Simulation summary

Within derived from AMSET without the carriers' screening of phonons (r²SCAN's bands fitted to HSE06's, with spin-orbit coupling), and from the phonons' Boltzmann equation (r²SCAN+rVV10), AlCdCuTe3 [Cm, monoclinic] is found to have a peak n-type ZT at 300 K with the calculated lattice thermal conductivity of 0.02. Within DFT (r2SCAN), a La4BaSi3O13(10-12) slab [P63, hexagonal] is found to have a γ_surf of 1.00 J/m2. Pd3MgLi5GeSb2 [Imm2, orthorhombic] was studied in r²SCAN+rVV10, for the best-conducting or the mean polarisation, where its lowest plasmon energy for the electric field along the most conductive direction or averaged over directions equals 2.07 eV. BiSnPt2 [P-6m2, hexagonal] was studied in DFT (r2SCAN), where its atomic volume equals 21.6 Å³ per atom. Within hybrid DFT (HSE06), BaGeO3 [P63cm] is found to have a net magnetic moment μ of 0.00 μB/atom. Within r²SCAN+rVV10, Na2LaO2 [P-3m1] is found to have an incompressibility of 38 GPa. Within DFT (r2SCAN), In3Ir2RhZr3 [P-62m, hexagonal] (remark: the magnetic order is undecided) is found to have a largest atomic magnetic moment of 0.22 Bohr magnetons, a Js of 0.02 T, a Fermi-level spin polarization magnitude of 12 % and an energy by which FM order is favored over the best competing order of 1 meV per magnetic atom. Within hybrid DFT (HSE06), HgS [Pnma] is found to have a calculated smallest direct gap of 2.86 eV. Experiment gives HgS (hexagonal, P3121) a band gap of 2.0 eV (300 K). AlNaK2H2F4 [I4/mmm, tetragonal] was studied in r²SCAN+rVV10, where its G-modulus equals 32 GPa and its E equals 78 GPa. Within DFT (r2SCAN), Bi2OsNbHf4 [I4/mcm, tetragonal] is found to have a net magnetic moment μ of 0.00 μB/atom. IrThH [P-6m2, hexagonal] was studied in DFT (r2SCAN), where its formation energy equals -0.48 eV per atom. Ra3Sn2O5S2 [I4/mmm] was studied in r²SCAN+rVV10, where its G-modulus equals 46 GPa and its E equals 116 GPa.